Within WC, SnPbGe3Si [Cc] (remark: doubtful: it includes the strain energy of another functional's geometry) is found to have an energy measured from that of the Cm ordering with an unlike-pair fraction of 71% of 0.382 meV/atom. Within r2SCAN, MgAgAlSe₃ [Cm] (Cm atomic arrangement with 57% mixed pairs) is found to have an energy measured from that of the Cm ordering with an unlike-pair fraction of 71% of 67.13 meV/atom. AgCdInSe₃ [Cm] (Cm atomic arrangement with 57% mixed pairs) was studied in HSE06, where its energy measured from that of the Cm ordering with an unlike-pair fraction of 71% equals 5.952 meV/atom. AgHgInTe₃ [Cc] was studied in B1WC (remark: doubtful: it includes the strain energy of another functional's geometry), where its energy measured from that of the Cm ordering with an unlike-pair fraction of 71% equals -3.121 meV/atom.